Simulation summary

With ωB97M-V/SMD//B3LYP-D4 with 12 explicit outer waters, we obtain for aqueous [Ru(OH)4(H2O)2] (octahedral, triplet) an average summed intrinsic atomic orbital charge of the outer-sphere waters of -0.05 e.

Calculations on aqueous [OsO4] (tetrahedral, singlet) with ωB97M-V/SMD//B3LYP-D4 with 12 explicit outer waters (remark: a relaxation didn't converge) yield an average summed intrinsic atomic orbital charge of the outer-sphere waters of 0.00 e.

With ωB97M-V/SMD//B3LYP-D4 with 12 explicit outer waters, we obtain for the monoanion [Pd(OH)3(H2O)]⁻ in water solution (sq. planar, 2S + 1 = 1) an average summed intrinsic atomic orbital charge of the outer-sphere waters of -0.43 e.

Calculations on [Hf(OH)2(H2O)6]²⁺ in aqueous solution (triangular dodecahedral, 2S+1 = 1) with ωB97M-V/SMD//B3LYP-D4 with 12 explicit outer waters yield an average summed intrinsic atomic orbital charge of the outer-sphere waters of 0.51 e.

Calculations on MoO4²⁻ (aq) (T-4 geometry, singlet spin state) with ωB97M-V/SMD//B3LYP-D4 with 12 explicit outer waters yield an average summed intrinsic atomic orbital charge of the outer-sphere waters of -0.57 e.

With ωB97M-V/SMD//B3LYP-D4 with 12 explicit outer waters, we obtain for aqueous C3H5NO3²⁻ (singlet; ligand, in any protonation state: L-serinate) an average summed intrinsic atomic orbital charge of the outer-sphere waters of -0.81 e.

With ωB97M-V/SMD//B3LYP-D4 with 12 explicit outer waters, we obtain for the monocation [MoO2(OH)(H2O)3]⁺ in water solution (singlet octahedral complex) an average summed intrinsic atomic orbital charge of the outer-sphere waters of 0.53 e.

With ωB97M-V/SMD//B3LYP-D4 with 12 explicit outer waters, we obtain for aqueous Cl⁻ (singlet) an average summed intrinsic atomic orbital charge of the outer-sphere waters of -0.26 e.

Calculations on aqueous C6H22N4⁴⁺ (singlet, protonated at amine N ×4; ligand, in any protonation state: triethylenetetramine) with ωB97M-V/SMD//B3LYP-D4 with 12 explicit outer waters yield an average summed intrinsic atomic orbital charge of the outer-sphere waters of 0.55 e.

With ωB97M-V/SMD//B3LYP-D4 with 12 explicit outer waters, we obtain for [Co(H2O)6]²⁺ in aqueous solution (octahedrally coordinated, quartet spin state) an average summed intrinsic atomic orbital charge of the outer-sphere waters of 0.58 e.